Computed values

Calculations on CsRbNi2Cl6 in P-6m2 with DFT-PBEsol (remark: doubtful) yield a mean electron effective mass of 2.67 electron masses.

Calculations on Mg2Ca2OF6 in Pmmn, No. 59 with DFT-PBEsol yield a mean electron effective mass of 0.50 electron masses.

With DFT-PBEsol, we obtain for Pb5S3Te2 in R-3m a mean electron effective mass of 0.12 electron masses.

With DFT-r2SCAN, we obtain for CsPbI2Cl in P4/mmm a mean electron effective mass of 0.19 electron masses.

With PBE+D3(BJ), we obtain for a two-dimensional crystal of GaInSe2 in Cm, No. 8 (N = 3 layers) a mean electron effective mass of 0.14 electron masses.

Calculations on Ga3BP4 in P-43m, No. 215 with DFT (LDA) yield a mean electron effective mass of 0.29 electron masses.

Calculations on 2H-SnS2 in P-3m1 with GLLB-SC yield a mean electron effective mass of 0.42 electron masses.

Calculations on Zr2SSe3 in Cm, No. 8 with revTPSS (remark: doubtful) yield a mean electron effective mass of 0.51 electron masses.